Simulation summary

a rearranged form of hydroxylated tetragonal SrTiO3(001), SrO-ended, with OH that bridge two Sr and lattice OH, after replacing 0.8 OH per nm² by F, 1.21 nm² cell | rev-vdW-DF2//r²SCAN+rVV10 | surface-modification-induced change in vacuum level relative to the electrostatic potential at the slab center 0.27 eV
initially bare hexagonal La2O3(0001), after adsorbing 1.7 HCl per nm², 1.20 nm² cell | RPBE//r²SCAN+rVV10 | surface-modification-induced change in vacuum level relative to the electrostatic potential at the slab center 0.41 eV